Compound	System	Theory	Remark	0/-1 transition energy above the valence-band top of single-layer WSe$_{2}$ [eV]	E$_{C}$ − ε(0/-1) for monolayer WSe$_{2}$ [eV]	(0/-1) charge transition level above the VBM of amorphous HfO$_{2}$ [eV]	CTL (0/-1) depth below the a-HfO$_{2}$ CBM [eV]
O interstitial near the amorphous HfO$_{2}$/monolayer WSe$_{2}$ interface	0.1 Å into the monolayer WSe2 from interface 1, bonded to 1 Hf + 1 Se at charge 0, bonded to 3 Hf at charge -2	HSE06+D3(BJ)	one site in one model; a metastable level; includes a wider rearrangement of the stack; not converged with the cell's size; this method missed its lab check	0.73	1.02	3.09	2.46